DFT results

According to HSE06//r2SCAN+rVV10, the reaction OH(surface) + HCl(g) → Cl(surface) + H2O(g) on hydroxylated monoclinic HfO$_2$(001), with 7.6 bridging OH per nm², after replacing 5.7 OH per nm² by Cl (1.05 nm² surface cell) (remark: not checked against measurements) has an integral reaction energy at this coverage, averaged from zero coverage of 0.07 eV and a mean ΔE$_{rxn}$ from 3.8 nm⁻² up to this coverage of 0.26 eV.
According to RPBE//r2SCAN+rVV10, the reaction F(g) → F(surface) on initially bare Si(100), with buckled dimers (p(2×2)), after adsorbing 10.2 F per nm² (1.18 nm² cell) (remark: r2SCAN+rVV10 missed its lab check on metals; a rebuilt layer, which a real surface needn't reach) has an integral reaction energy at this coverage, averaged from zero coverage of -5.11 eV.
According to r2SCAN+rVV10, the reaction 1/2 O2(g) → O(surface) on initially bare Al(111), after adsorbing 29.0 O per nm² (0.83 nm² cell) (remark: this method missed its lab check; a rebuilt layer, which a real surface needn't reach) has an integral reaction energy at this coverage, averaged from zero coverage of -5.24 eV and a mean ΔE$_{rxn}$ from 21.8 nm⁻² up to this coverage of -5.49 eV.
According to rev-vdW-DF2//r2SCAN+rVV10, the reaction 1/2 I2(g) → I(surface) on bare Cu(100) following iodine adsorption, 1.0 × 10¹⁴ cm⁻² I added (1.01 nm² surface cell) (remark: r2SCAN+rVV10 missed its lab check) has an integral reaction energy at this coverage, averaged from zero coverage of -1.88 eV.
At the RPBE//r2SCAN+rVV10 level, the reaction NH2(surface) + 1/2 F2(g) → F(surface) + 1/2 N2(g) + H2(g) on AlN(10-10), with one NH2 on each top Al and one H on each top N, after replacing 6.5 NH2 per nm² by F (0.93 nm² surface cell) (remark: not checked against measurements) shows an integral reaction energy at this coverage, averaged from zero coverage of -3.23 eV.
According to rev-vdW-DF2//r2SCAN+rVV10, the reaction HBr(g) → HBr(surface, split or whole) on TiO$_2$(101) (anatase, initially bare) after HBr adsorption to a surface coverage of 2.6 per square nanometer (1.16 nm² surface cell) (remark: not checked against measurements) has an integral reaction energy at this coverage, averaged from zero coverage of -1.06 eV and a mean ΔE$_{rxn}$ from 1.7 nm⁻² up to this coverage of -1.10 eV.
According to HSE06//r2SCAN+rVV10, the reaction HBr(g) → HBr(surface, split or whole) on initially clean, siloxane-capped alpha-quartz SiO$_2$(0001) after adsorption of 3.5 × 10¹⁴ HBr molecules/cm² (1.44 nm² surface cell) (remark: not checked against measurements; a rebuilt layer, which a real surface needn't reach) has an integral reaction energy at this coverage, averaged from zero coverage of -0.45 eV and a mean ΔE$_{rxn}$ from 2.8 nm⁻² up to this coverage of -0.44 eV.
According to RPBE//r2SCAN+rVV10, the reaction HBr(g) → Br(surface) + 1/2 H2(g) on initially bare Si0.5Ge0.5(100), with buckled dimers (p(2×2)), after adsorbing 6.5 Br per nm² (1.23 nm² surface cell) (remark: r2SCAN+rVV10 missed its lab check on metals; one random arrangement of the alloy) has an integral reaction energy at this coverage, averaged from zero coverage of -1.16 eV.
At the rev-vdW-DF2//r2SCAN+rVV10 level, the reaction H(g) → H(surface) on H adsorbed on clean TiN(100), coverage 11.2 nm⁻² (0.71 nm² surface cell) (remark: not checked against measurements; a rebuilt layer, which a real surface needn't reach) shows an integral reaction energy at this coverage, averaged from zero coverage of -2.35 eV.
At the HSE06//r2SCAN+rVV10 level, the reaction OH(surface) + HF(g) → F(surface) + H2O(g) on OH/H$_2$O-terminated GaN(0001) (3:1, one ligand on every top Ga) after OH-to-F exchange at 1.0 sites/nm² (1.05 nm² surface cell) (remark: not checked against measurements; the polar slab has an unscreened field; the starting surface has a lower form) shows an integral reaction energy at this coverage, averaged from zero coverage of -0.41 eV.
At the rev-vdW-DF2//r2SCAN+rVV10 level, the reaction F(g) → F(surface) on bare W(110) following fluorine adsorption, 3.5 × 10¹⁴ cm⁻² F added (0.85 nm² surface cell) (remark: r2SCAN+rVV10 missed its lab check) shows an integral reaction energy at this coverage, averaged from zero coverage of -5.10 eV.
At the RPBE//r2SCAN+rVV10 level, the reaction O(surface) + 2 HF(g) → 2 F(surface) + H2O(g) on initially bare In$_2$O$_3$(111) slab in the bixbyite structure with 10.1 O/nm² removed and 2 F added in place of each (1.78 nm² surface cell) (remark: not checked against measurements; a rebuilt layer, which a real surface needn't reach) shows an integral reaction energy at this coverage, averaged from zero coverage of -0.83 eV and a mean ΔE$_{rxn}$ from 6.8 nm⁻² up to this coverage of -0.43 eV.
According to RPBE//r2SCAN+rVV10, the reaction HCl(g) → HCl(surface, split or whole) on bixbyite-type Y$_2$O$_3$(111) with 4.6 HCl per nm² adsorbed on the clean surface (1.94 nm² surface cell) (remark: not checked against measurements; a rebuilt layer, which a real surface needn't reach) has an integral reaction energy at this coverage, averaged from zero coverage of -1.71 eV and a mean ΔE$_{rxn}$ from 3.1 nm⁻² up to this coverage of -1.08 eV.